DFT results

Sn4Rh (#152), ε_biax = +2% in the (11-20) plane
functional: r2SCAN
(11-20) out-of-plane strain: -1.645 %

HgSrBaGe (#215)
functional: r2SCAN
mass density: 6.445 g/cm3
mean nearest-neighbour (NN) spacing: 3.411 Å
unit-cell parameter a: 8.007 Å